First-principles data

Q: What does AM05 give for In2Al4AsPSb4 in Cm (remark: doubtful: it includes the strain energy of another functional's geometry)?
A: The enthalpy of mixing ΔH_mix from the P3m1 end members InAl₂PSb₂ and InAl₂AsSb₂ is -0.420 meV per atom.